substrate-free Hf0.5Zr0.5O2 film 8 cation layers thick, cut parallel to the (100) plane of the tetragonal P42/nmc crystal, indexed on a 3.6 × 3.6 × 5.2 Å cell, Hf and Zr in alternate planes, with 5 H2O taken up on each face per 37 Å² cell by r²SCAN+rVV10 (remark: not checked against measurements; it may have no barrier to the lower form; only metastable) -> energy relative to the bulk monoclinic (P21/c) phase and free H2O at 0 K -143.4 meV per cation, energy above the lowest structure found for this film 6 meV per cation